Calculated properties

crystal; space group; case; method; remark; result
aqueous cleavage of the Si-N bond of Si(OH)2-NH in the ring Si(OH)2NH(SiH2NH) (a cluster model of silicon nitride) by HF with H3O⁺; -; associative reaction path, 1 M etchant as a preformed complex, 3 added explicit waters; ωB97M-V/SMD//B3LYP-D4; "this method missed its lab check; the change with temperature is unreliable; ωB97M-V's Si-N barriers are far below those from measured etch rates"; "activation free energy at 80 °C (largest rise from the reactants or any earlier minimum, on or off the pathway) 9.7 kJ/mol; log10(k_Eyring/s⁻¹) per bond at 80 °C with 1 mol/L pre-associated etchant 11.4"
amorphous organosilicate dielectric (SiCOH) averaging 0.67 methyl groups per silicon atom (simulated as Si27C18O45H54); -; one Xe atom, at the bottleneck in one periodic cell, closest contact 3.00 Å between Xe of the gas and H of the glass, opening centred 1.86 Å from the nearest atom of the undisturbed structure; r2SCAN on r2SCAN+rVV10 geometries; "not checked against measurements; the glass is a bond-switching model; one of the path's saddles is unconfirmed, so the barrier may be too low; a lower path may be missing"; "bottleneck energy of the easiest permeation path through the glass, relative to the permeant in vacuum 0.79 eV; activation energy for diffusion, from the most stable site to the top of the easiest path through the glass 0.67 eV"
4H-SiC; P63mc; Sn on C's site, on the 2b site with 4 Si neighbours at a mean 1.88 Å; HSE06; "a charge may not be stable; the host's gap may be too narrow"; "transition level ε(+3/+2) measured from the VBM 0.07 eV; transition level ε(+3/+2) measured down from the CBM 3.07 eV"
dissociative (e,2e) reaction of gas-phase SiBr yielding Si⁺ and atomic Br; -; -; B2GP-PLYP-D3(BJ)//ωB97X-D3(BJ); not checked against measurements; reaction threshold energy from thermochemistry at 0 K 11.70 eV
wurtzite-type AlN with magnesium substituted on 16.7% and tantalum on 8.33% of the cation sites; -; film orientation (0001), +1% biaxial strain, Al36Mg8Ta4N48 simulation cell, one quasi-random structure; PBEsol; not checked against measurements; "unit-cell dimension a 3.221 Å; c-axis lattice parameter 4.985 Å"
monoclinic (P21/c) ZrO2 with Al on 3.12% and Gd on 3.12% of cation sites and compensating vacancies on 1.56% of O sites; -; σ = 0, single SQS configuration, Zr30AlGdO63; r2SCAN+rVV10; -; "effective number of nearest neighbors of O 3.4; d_mean(O), bond length 2.133 Å"
BaTl2; P63/mmc; DFT-r2SCAN optimised crystal structure; r2SCAN + Boltzmann transport with a constant relaxation time; "this method missed its lab check on Hall coefficients for a constant mean free path; the mean Hall coefficient's sign depends on the scattering that is assumed"; "ordinary low-field Hall coefficient R_H for B ∥ a at 295 K (negative for electrons) -9.96 ×10⁻¹⁰ m³/C; low-field ordinary Hall coeff. (295 K, B ∥ c, n-type negative) -47.4 ×10⁻¹⁰ m³/C; ordinary Hall coefficient R_0 in the weak-field limit at 295 K, averaged over directions (negative for electron-like carriers) -22.4 ×10⁻¹⁰ m³/C"
monoclinic gallium oxide; -; H interstitial next to C replacing O, minimum-energy configuration at every charge state; HSE06; not checked against measurements; "ΔE_form at ε_vol = -1.5% (hydrostatic), q = +3, E_F at VBM 150 meV; ΔE_form at ε_vol = +1.5% (hydrostatic), q = +3, E_F at VBM -155 meV; formation enthalpy change of the defect in charge state +3 with -2% equibiaxial strain in the (001) plane, Fermi energy at the valence-band edge 8 meV; formation enthalpy change of the defect in charge state +3 with +2% equibiaxial strain in the (001) plane, Fermi energy at the valence-band edge 256 meV; ΔE^f (q = +3, E_F = E_v, σ ∥ [100], ε = -1%) -112 meV; ΔE^f (q = +3, E_F = E_v, σ ∥ [100], ε = +1%) 116 meV"
aqueous cleavage of the Sb-O bond of Sb(OH)2-OSb(OH)2 (a cluster model of the native oxide of a III-V compound of Sb) by HF; -; associative alternative to the lowest reaction path identified, at 1 M etchant with 3 more explicit waters; ωB97M-V/SMD//B3LYP-D4; "this method missed its lab check; rough, as a constrained structure stands in for a saddle"; Gibbs free energy of activation ΔG‡ at 25 °C for the greatest climb from the reactants or any previously reached minimum 50.7 kJ/mol
non-crystalline In–Ga–Zn oxide with [In]:[Ga]:[Zn] = 3:1:2; -; Zn atom (bonded to 5 O at 1.99 to 2.39 Å), quenched, defect-free, sample ID 5; HSE06 on r2SCAN geometries; "such values missed their lab check; a learned potential made the glass; the sign means little, as η is near 1"; electric quadrupole interaction constant C_Q(⁶⁷Zn) 18.5 MHz
H adatom layer on the Si-terminated (112) face of tetragonal-phase WSi2; -; cell cross-section 1.24 nm^2; r2SCAN+rVV10//rev-vdW-DF2; "not checked against measurements; lies above a mixture of thinner and denser layers in rev-vdW-DF2"; adsorbate formation energy averaged over the layer, 14.5 nm⁻², with the chemical potential set by H2(g) -0.26 eV
an isolated pair of neutral S and Ti atoms; -; lowest electronic state found, spin-unrestricted; scalar-relativistic r2SCAN; -; "excess of α over β electrons at an interatomic distance of 1.2 Å 4; excess of α over β electrons at an interatomic distance of 1.3 Å 2; excess of α over β electrons at an interatomic distance of 1.4 Å 2; excess of α over β electrons at an interatomic distance of 1.5 Å 2; excess of α over β electrons at an interatomic distance of 1.6 Å 2; excess of α over β electrons at an interatomic distance of 1.8 Å 2"
antipolar Pbca Hf0.5Zr0.5O2 co-doped with 6.25% La and 3.12% Si on the cation sublattice and charge-compensated by 1.56% vacancies on the O sublattice; -; σ = 0, single SQS configuration, Zr15Hf14La2SiO63; r2SCAN+rVV10; -; V per cation 33.78 Å^3
amorphous SiO2 with one OH group to six Si (modelled as Si36O75H6); -; reaction Si-OH + HCl → Si-Cl + H2O of one molecule with one Si-OH bond, at one 1.62 Å bond picked as typical, with the attacked Si bonded to 4 O, and the leaving O to 1 H and 1 Si at an angle of 114° to the bond; r2SCAN+rVV10; "this method missed its lab check on reaction energies; the glass is a bond-switching model"; "Δ_rG at 25 °C and gas partial pressures of 1 bar each, with the by-product released as a gas 0.35 eV; Δ_rG at 400 °C and gas partial pressures of 1 bar each, with the by-product released as a gas 0.32 eV; Δ_rG at 900 °C and gas partial pressures of 1 bar each, with the by-product released as a gas 0.29 eV"
the gas-phase dissociative electron attachment e⁻ + WCl3(OH) → WCl2(OH)⁻ + Cl; -; -; r2SCAN-D4//ωB97X-D3(BJ); "not checked against measurements; a ground state's spin is unsure"; reaction threshold energy from thermochemistry at 0 K 2.76 eV
copper (110) surface, bare before adsorption, with 22.3 × 10¹⁴ O atoms/cm² adsorbed; -; removal of one surface atom as Cu(g), 0.72 nm^2 surface supercell; rev-vdW-DF2//r2SCAN+rVV10; "not checked against measurements; a rebuilt layer, which a real surface needn't reach; an upper bound; r2SCAN+rVV10's magnetism here may be an artefact"; minimum removal energy over the sites sampled, any ligands coming from the surface 4.24 eV
HF-induced Ge–H bond breaking in the SiGe model cluster Ge(SiH3)2F–H in water; -; 3 additional explicit H₂O, etchant at 1 mol L⁻¹, associative reaction path; LC-ωPBE-D3(BJ)/SMD//B3LYP-D4; "this method missed its lab check; the change with temperature is unreliable; ωB97M-V's barriers for Ge and SiGe are far above those from measured etch rates"; decadic logarithm of the Eyring–Polanyi rate per bond in s⁻¹ at 80 °C with etchant at 1 mol dm⁻³ -7.3
reactant complex of the gas-phase reaction Ru(C2H5)Cp(CO)2 + Si(OH)(CH3)(OSiH3)2 → Ru(OSi(CH3)(OSiH3)2)Cp(CO)2 + C2H6; -; "singlet; second reactant: a molecular model of a silanol beside a methyl; surface modeled: a low-k organosilicate"; ωB97X-D3(BJ); -; "ΔS with respect to the free reactants at 298 K and 1 bar -197.2 J/(mol K); net charge of the first reactant fragment from Hirshfeld population analysis 0.09 e"
β-Si3N4(0001) with surface group densities of 6.0 nm⁻² for NH2 and 6.0 nm⁻² for NH; -; "etch step (*N)2(*NH)GeF + HCl(g) → (*N)2GeClF···*NH2 (HCl adding across the Ge-N back bond (to *NH); Ge in place of the reacting Si atom), supercell cross-section 1.50 nm²"; r2SCAN+rVV10; -; "highest occupied orbital energy of the initial slab on the absolute vacuum scale -4.49 eV; position of the slab's lowest empty level prior to reaction, with the vacuum level set to zero -0.59 eV; change in outward dipole moment per cell from the initial surface to the adsorbed products -0.36 e Å"
amorphous InGaZnO4; -; Zn atom (bonded to 4 O at 1.93 to 1.96 Å), quenched, defect-free, sample ID 5; r2SCAN with semicore states; "such values missed their lab check; a learned potential made the glass"; electric quadrupole interaction constant C_Q(⁶⁷Zn) -13.3 MHz
electron-attachment-induced cleavage of vapor-phase SnCl3(O2CH) into neutral SnCl2(O2CH) and the atomic chlorine anion; -; -; ωB97M-V//ωB97X-D3(BJ); not checked against measurements; reaction threshold energy from thermochemistry at 0 K -0.08 eV
tetragonal zirconia; -; In replacing Zr, Δμ_i = 0 for all elements, relative to the elemental phases; rev-vdW-DF2 with HSE06 band edges; not checked against measurements; "formation energy (E_F = E_g/2) 6.14 eV; favoured charge state with the Fermi energy at the middle of the band gap -1 e"
reaction TiCpCl3* → Ti(cyclo[CCHCHCHCH])Cl3* + H* on Si-terminated C49-TiSi2(021) (axes a < c < b); -; -; harmonic transition-state theory on RPBE//rev-vdW-DF2; "further bonds break past the saddle; the reactant is unbound in this method, so this means little"; "log10(k_f/s⁻¹) at 200 °C 2.0; log10(k_f/s⁻¹) at 300 °C 3.7; log10(k_f/s⁻¹) at 400 °C 4.9"
aqueous-phase F⁻ attack that cleaves the Si–N bond of the SiN_x model cluster Si(OH)3-NHSiF3; -; 3 additional explicit H₂O, etchant at 1 mol L⁻¹, associative reaction path; r2SCAN-D4/SMD//B3LYP-D4; this method missed its lab check; "G_rel of the reactant complex (RC) at 25 °C, with the infinitely separated reactants set to zero -1.9 kJ/mol; ΔG‡(TS1) vs. separated reactants (Si–F formation, 25 °C) 65.9 kJ/mol; ΔG_IM relative to the sum of the isolated reactants (adduct intermediate, T = 25 °C) 7.6 kJ/mol; Gibbs energy at 25 °C of the second transition state, where the silicon–nitrogen bond breaks, referenced to infinitely separated reactants 60.3 kJ/mol; Gibbs energy ΔG of the post-reactive complex relative to the reactants at infinite separation (25 °C) -8.0 kJ/mol"
a-Al2O3 with a surface OH coverage of 7.2 per nm²; -; reaction SiMe3(OMe) → SiMe3* + OMe* (SiMe3(OMe) = methoxytrimethylsilane), simulation cell cross-section 1.11 nm²; optB88-vdW//r2SCAN+rVV10; "r2SCAN+rVV10 missed its lab check on barriers; one patch of a glass that a learned potential made; the slab has a lower form"; "activation barrier relative to the adsorbed state 1.16 eV; transition-state level, with the zero of energy at the separated reactants -0.11 eV"
TiPt8; I4/mmm; (001) single crystal, in-plane transport perpendicular to [100], fully diffuse surface scattering (p = 0); r2SCAN + a Boltzmann size-effect model; "not checked against measurements; its bulk resistivity comes from a calculation that missed its lab check"; "resistivity at 295 K for a film thickness of 5 nm 21.4 μΩ·cm; resistivity at 295 K for a film thickness of 10 nm 17.3 μΩ·cm; resistivity at 295 K for a film thickness of 20 nm 15.0 μΩ·cm"
the aqueous cleavage of the Si-C bond of SiF3-CH3 (a cluster model of a low-k organosilicate) by F⁻ with NH4⁺; -; 3 further explicit waters, etchant at 1 mol/L, its parts already together, associative path; DLPNO-CCSD(T)/CBS//B3LYP-D4 plus ωB97M-V/SMD solvation; this method missed its lab check; "G_rel of the reactant complex (RC) at 25 °C, with the infinitely separated reactants set to zero 24.0 kJ/mol; ΔG‡(TS1) vs. separated reactants (Si–F formation, 25 °C) 29.8 kJ/mol; relative Gibbs energy of intermediate 1 (adduct, 25 °C, separated reactants = 0) -2.5 kJ/mol; ΔG_TS2 relative to the free reactants (Si-O bond forming, T = 25 °C) 29.9 kJ/mol; free energy of intermediate 2 (an adduct) with respect to the isolated reactants at 25 °C 31.9 kJ/mol; Gibbs energy of the third transition state relative to the separated reactants (Si-C breaks and H transfer, 25 °C) 133.7 kJ/mol"
HfO2/SiO2/Si(001); -; "O atom (bonded to 2 Si at 1.63 to 1.64 Å with an angle of 136°; 2.5 Å from the defect's centre; 0.6 Å into the amorphous SiO2 from the Si/SiO2 interface at the channel's upper face) at interstitial H (charge +1; 1.3 Å into the amorphous SiO2 from the Si/SiO2 interface at the channel's upper face) in a stack"; PBEsol ΔSCF on HSE06 geometries; "atoms' shifts narrowly missed their lab check; one small model of the interface; not converged with the cell's size"; "O 1s binding energy shift with respect to the same atom without the defect 0.04 eV; initial-state term of ΔE_B(O 1s) relative to the same atom in the defect-free model 0.28 eV"
alpha-quartz silica; P3221; Ba replacing Si, under the most favourable growth conditions for the dopant, Δμ_Ba = -6.16 eV and Δμ_Si = -6.86 eV relative to the elemental phases; r2SCAN with HSE06 band edges; "not converged with the cell's size; not checked against measurements"; "formation energy at the VBM for charge state +1 4.76 eV; formation energy at the VBM for charge state 0 7.34 eV"
breakdown of IrH(PF3)4 already adsorbed on Al/Ir-terminated IrAl(110) into IrH(PF3)3* and PF3*; -; -; optB88-vdW//rev-vdW-DF2; "the same calculation in rev-vdW-DF2 missed its lab check; a lower path, on which other bonds change too, may exist"; "E_TS − E_IS, with the adsorbed reactant as initial state 0.87 eV; apparent activation energy relative to the gas-phase reactant 0.10 eV"
silicon (Si); -; Co interstitial next to a B substitutional, charge 0, spin 1, about C3v symmetry, nucleus: Si with 4 Si at 2.35 to 2.37 Å, 4.4 Å from the atom with the most spin, mean of 6 alike; HSE06; the isotropic part lacks core polarization; "A_iso(²⁹Si) -4.27 MHz; A_dip(²⁹Si) (A∥ = A_iso + 2A_dip) -0.45 MHz"
non-crystalline In–Ga–Zn oxide with [In]:[Ga]:[Zn] = 5:1:6; -; "O atom (bonded to 2 In and 2 Zn; 2.84 Å from the defect) at an O vacancy holding two H (charge +2; as one H on metal and a hydroxyl; the missing O was bonded to 3 In; nearest metals In at 2.0 Å, In at 2.3 Å, In at 2.6 Å, In at 2.9 Å and In at 3.3 Å)"; HSE06 on r2SCAN geometries; "such values missed their lab check; a learned potential made the glass"; NQCC C_Q for ¹⁷O -1.94 MHz